- Fe$_4$Mn (I4/mmm), (001)-plane biaxial strain: +2%: GGA-PBEsol (remark: doubtful) net spin moment 1.42 μB per atom
- Sr$_2$K$_5$Sb$_3$ (I4/mmm): PBE0 calculated minimum direct energy gap 1.681 eV
- Sn$_2$Ti$_2$S$_5$Se$_3$ (Pm), same cell size and shape as Zr$_2$Sn$_2$S$_5$Se$_3$: r2SCAN+D3(BJ) calculated band gap 0.00 eV
- SiGe$_7$ (P3m1), -1.5% [0001] uniaxial strain: GFN1-xTB (tight binding) lowest q = 0 optical phonon frequency ν$_{opt}$ (minus sign if imaginary) 41.04 cm-1
- Cd$_4$P$_6$ICl (C2), (010)-plane biaxial strain: -0.8%: r²SCAN average electron effective mass 0.32 m₀
- FeNiCdPb (P4mm): WC average DOS within approximately ±0.2 eV of the Fermi level 0.854 states/eV per atom, Fermi velocity averaged over the Fermi surface 2.820 10⁵ m/s, spin polarisation near the Fermi level -57.73 %, maximum local spin moment 2.600 μB
- Mo$_2$Ta$_2$O$_{11}$ (R$\bar{3}$m), +1.5% [11$\bar{2}$0] uniaxial strain: PBE+D3(BJ) V/N 15.7 Å³ per atom
- Ni$_4$Y$_2$Sr$_2$O$_{11}$ (Cmmm): PBE+U lattice parameter a 7.767 angstrom, unit cell dimension b 15.14 angstrom, unit-cell parameter c 3.771 angstrom
- InGaNSb (R3m): revTPSS calculated band gap 0.00 eV
- FePb$_2$AsO$_6$ (Fm$\bar{3}$m), under 5 GPa pressure: r²SCAN maximum local spin moment 4.076 μB
- Cu$_2$CdO$_3$ (P3m1): RPBE average DOS within approximately ±0.2 eV of the Fermi level 0.788 states/eV per atom, spin polarisation near the Fermi level -42.92 %, maximum local spin moment 0.508 μB
- Fe5Co2 (Fmmm), +2.4% biaxial strain in the (001) plane: GGA-PBEsol (remark: doubtful) average DOS within approximately ±0.2 eV of the Fermi level 0.785 states/eV per atom, strain energy E$_s$ 12.53 meV/atom
- SnZrSr$_2$O$_6$ (I4/m): SevenNet-l3i5 (machine-learned potential) (remark: without LO-TO splitting) ω$_{max}$(Γ) 766 cm-1
- ZrTaCSi (R3m), on the lattice of TiTaCSi: GGA-PBEsol average DOS within approximately ±0.2 eV of the Fermi level 0.514 states/eV per atom, Fermi velocity averaged over the Fermi surface 5.051 10⁵ m/s
- TiBr2, sheet: GGA-PBEsol (remark: doubtful: the gap is so narrow that the bands may be inverted) average electron effective mass 0.89 m₀
- Cd$_2$Pt (Fm$\bar{3}$m): MACE-MPA-0 (machine-learned potential) Hill shear modulus 14.23 GPa, Hill Young's modulus E$_H$ 40.20 GPa, elastic modulus C$_{11}$ 92.26 GPa, elastic modulus C$_{12}$ 68.79 GPa, elastic modulus C$_{44}$ 16.18 GPa, Poisson's ratio ν$_H$ in the Hill approximation 0.413